We ran LAK with a full core hole on r2SCAN geometries on an O atom (neighbours In at 2.11 Å (which has 5 O), In at 2.14 Å (5 O), In at 2.26 Å (5 O)) in InGaZnO4 in a low-density amorphous state at 4.75 g/cm³ (defect-free, melt-quenched sample 1, broadened by 1 eV, energy scale aligned to the experimental peak of ZnO) (remark: not checked against measurements; a learned potential made the glass) and found that its absolute height of the 1st of 2 peaks in the oxygen K-edge absorption spectrum is 1.07 Mb and its X-ray absorption cross-section σ at the 2nd of 2 O K-edge peaks is 0.66 Mb. We ran r2SCAN with a full core hole on an O atom (neighbours Ga at 1.89 Å (which has 4 O), Zn at 1.98 Å (4 O), In at 2.03 Å (4 O)) in amorphous In-Ga-Zn oxide (In:Ga:Zn = 1:1:2) (defect-free, quenched sample 4, 1 eV broadening, energy scale calibrated to ZnO's measured peak) (remark: not checked against measurements; a learned potential made the glass) and found that its absolute height of the 1st of 2 peaks in the oxygen K-edge absorption spectrum is 1.19 Mb and its X-ray absorption cross-section σ at the 2nd of 2 O K-edge peaks is 0.46 Mb. When an O atom (neighbours Zn at 1.97 Å (which has 4 O), Zn at 2.03 Å (4 O), In at 2.14 Å (5 O), In at 2.19 Å (5 O)) in amorphous In-Ga-Zn oxide (In:Ga:Zn = 5:1:3) (defect-free, quenched sample 3, 1 eV broadening, energy scale calibrated to ZnO's measured peak) is calculated with r2SCAN with half a core hole (remark: not checked against measurements; a learned potential made the glass), the absolute height of the 1st of 3 peaks in the oxygen K-edge absorption spectrum is 1.04 Mb, the X-ray absorption cross-section σ at the 2nd of 3 O K-edge peaks is 0.81 Mb and the σ_abs at the 3rd of 3 O K-edge peaks is 0.48 Mb. When an O atom (neighbours Zn at 2.00 Å (which has 4 O), Zn at 2.00 Å (4 O), Ga at 2.09 Å (5 O), In at 2.16 Å (6 O)) in amorphous In-Ga-Zn oxide (In:Ga:Zn = 3:1:2) (defect-free, quenched sample 1, 1 eV broadening, energy scale calibrated to ZnO's measured peak) is calculated with r2SCAN with half a core hole (remark: not checked against measurements; a learned potential made the glass), the absolute height of the 1st of 4 peaks in the oxygen K-edge absorption spectrum is 0.92 Mb, the X-ray absorption cross-section σ at the 2nd of 4 O K-edge peaks is 0.87 Mb, the σ_abs at the 3rd of 4 O K-edge peaks is 0.96 Mb and the maximum cross-section of the 4th of 4 peaks in the O K-edge absorption spectrum is 0.78 Mb.